HSE06 hybrid DFT gives Mg_Al–Si_Al in alpha-Al₂O₃ (charge -1, spin 1/2, about C1 symmetry, nucleus: O with 1 Si at 1.74 Å and 3 Al at 1.87 to 2.12 Å, 1.74 Å from the atom with the most spin) (remark: this charge is never the stable one) a net p-electron spin within the atom's projector augmented-wave sphere of 0.034 electrons.
HSE06 hybrid DFT gives Al_Hf–Cuᵢ in monoclinic HfO₂ (charge -1, spin 1/2, about C1 symmetry, nucleus: O with 4 Hf at 2.13 to 2.28 Å, 3.04 Å from the atom with the most spin) (remark: this charge is never the stable one) a net p-electron spin within the atom's projector augmented-wave sphere of 0.028 electrons.
HSE06 hybrid DFT predicts that Pd on Al's site in wurtzite AlN (P63mc) (charge +1, spin 1, about C3v symmetry, nucleus: N with 3 Al at 1.88 to 1.91 Å and 1 Pd at 2.04 Å, 2.04 Å from the atom with the most spin, mean of 3 alike) has a net p-electron spin within the atom's projector augmented-wave sphere of 0.225 electrons.